Simulation summary

formula & case & method & remark & Bader atomic charge Q of the attacked silicon centre [e] & q$_{Bader}$(leaving O) [e] \\
\hline
amorphous phase of MgSiO$_{3}$ & reaction Si-O + NH3 → Si-NH2 + H-O of one molecule with one Si-O bond, at one 1.65 Å bond picked for a low transition state, with the attacked Si bonded to 4 O, and the leaving O to 1 Si and 2 Mg at angles of 93° and 113° to the bond, before the molecule comes & r2SCAN+rVV10 & a learned potential made the glass & 3.22 & -1.64 \\